Calculated properties

BaLa2Pt3Sn3 [R32]; rev-vdW-DF2; formation energy per atom -0.91 eV atom⁻¹
LiCaAs [P4/nmm]; DFT (PBEsol); calculated electronic band gap 1.19 eV
SrMgAgAl2 [Imm2]; MS0 (remark: doubtful: it includes the strain energy of another functional's geometry); formation energy per atom -0.29 eV atom⁻¹
HfZrO4 [Pmn2_1]; MACE-MPA-0 (machine-learned potential); formation energy per atom -3.52 eV atom⁻¹
AlB3As4 [R3m]; GFN1-xTB (tight binding); electronic DOS in a window of about ±0.2 eV centered on the Fermi energy 0.046 states/eV per atom
Sn2Zn2S3Se [P3m1]; TASK; direction-averaged hole mass m_h (harmonic mean) 0.424 m_0
Zr2CO [Pmma]; HSE06 hybrid DFT (remark: doubtful: it includes the strain energy of another functional's geometry); formation energy per atom -1.80 eV atom⁻¹
Ge2ZrTiO8 [Imm2], on the lattice of Hf2ZrTiO8; HSE06 hybrid DFT; mean nearest-neighbor separation 1.968 Å; ⟨d_NN⟩ (Ge site, 6-fold coordination) 2.005 Å